- Nb$_3$Al [Pm$\bar{3}$n], Cl at a vacancy of Nb near Nb on Al's site: DFT-PBEsol (remark: not checked against measurements; the lattice has imaginary phonons in one or more functionals; may not be converged with the cell's size; may depend on the cell's size) formation energy relative to the Cl_Al substitution -0.72 eV
- AlN, pair made of a silicon atom occupying an aluminum lattice site and a scandium atom occupying an aluminum lattice site, charge 0, spin 1/2, about C1 symmetry, nucleus: Al with 4 N at 1.86 to 1.91 Å, 5.29 Å from the atom with the most spin: PBEsol on HSE06 geometries (remark: the isotropic part lacks core polarization) isotropic component of the aluminum-27 hyperfine interaction 41.2 MHz, ²⁷Al anisotropic hyperfine constant b (A∥ = a + 2b) 1.30 MHz
- Si$_{0.5}$Ge$_{0.5}$(001)-(2×1) at the Si in-plane lattice parameter (ε = −2.0%), otherwise clean, reaction SiHCl* → SiCl* + H* (decomposition of an adsorbed fragment; the group's H moves to a surface Ge atom that is bonded to its site) bridging neighbouring atoms of two dimers in one row (Si and Si), periodic surface cell, 2.36 nm²: r²SCAN+rVV10 (remark: this method missed its lab check on barriers; one random arrangement of the alloy; the reference surface relaxed to a lower form) energy barrier 0.98 eV, activation energy for the back reaction 0.74 eV
- monoclinic HfO2 [P21/c], Ta on Hf's site next to interstitial N, charge -3, spin 1/2, about C1 symmetry, nucleus: Ta with 6 O at 1.98 to 2.33 Å and 1 N at 2.10 Å, part of the defect and with the most spin: PBEsol on HSE06 geometries (remark: transition-metal guests' couplings missed their lab check; the orbital term is left out, and may be large; the isotropic part lacks core polarization) dipolar hyperfine coupling constant of ¹⁸¹Ta (T in A∥ = a$_{iso}$ + 2T) 50.4 MHz
- Si$_3$N$_4$/Al$_{0.25}$Ga$_{0.75}$N stack with interfaces on the polar Al$_{0.25}$Ga$_{0.75}$N faces, N atom (bonded to 1 Al at 1.82 Å and 2 Ga at 1.85 to 1.87 Å; 3.6 Å from the defect's centre; 0.9 Å into the Al0.25Ga0.75N from the interface at the N face (000-1) of Al0.25Ga0.75N) at an N vacancy (charge +1; 2.3 Å into the amorphous Si3N4 from the interface at the N face (000-1) of Al0.25Ga0.75N) in a stack: HSE06 ΔSCF (remark: atoms' shifts narrowly missed their lab check; one small model of the interface; includes a wider rearrangement of the stack; a bond of the stack has broken; a lower structure may be missing) N 1s core-level shift relative to the same atom in the defect-free structure -2.29 eV
- monoclinic ZrO$_2$ [P2$_1$/c], palladium atom occupying a zirconium lattice site, total magnetization (μB): 1 for q = -3, 0 for q = -4: DFT (r2SCAN) (remark: it has rearranged away from the named sites) mass-weighted structural difference ΔQ = (Σ m$_i$ ΔR_i²)^½ between charge states -3 and -4 12.94 amu^½ Å, maximum ionic displacement between the -3 and -4 charge states 1.12 angstrom
- amorphous In-Zn oxide (In:Zn = 1:2), O atom (bonded to 2 In and 2 Zn; 3.12 Å from the defect) at interstitial H (charge +1; as a hydroxyl; nearest metals Zn at 2.4 Å, Zn at 2.5 Å, Zn at 2.5 Å, In at 2.6 Å and Zn at 2.6 Å): HSE06 on r²SCAN geometries (remark: such values missed their lab check; a learned potential made the glass) C_Q(¹⁷O) 1.62 MHz
- GaAlSb$_2$ [P$\bar{4}$m2], oxygen in an interstitial position, chemically ordered alloy, growth conditions giving the lowest formation energy, Δμ(O) = -5.29 eV with respect to elemental O: r²SCAN+rVV10 with HSE06 band edges (remark: a lower state may be missing; the defect may not keep this charge in a larger cell; not checked against measurements) ΔE$_f$(q = +1) with the Fermi energy at the VBM 3.45 eV